DFT results

compound	system	theory	remark	isotropic component of the phosphorus-31 hyperfine tensor [MHz]	b(³¹P) (A∥ = a + 2b) [MHz]
GaP	antimony on the gallium site, charge -1, spin 1/2, about C3v symmetry, nucleus: P with 3 Ga at 2.32 to 2.35 Å and 1 Sb at 2.59 Å, 2.59 Å from the atom with the most spin, mean of 3 alike	DFT-HSE06	the isotropic part lacks core polarization	9.75	18.7
InP	manganese on the indium site, charge -1, spin 5/2, about Td symmetry, nucleus: P with 4 In at 2.55 to 2.57 Å, 4.89 Å from the atom with the most spin, mean of 12 alike	DFT-HSE06	the isotropic part lacks core polarization	0.53	0.25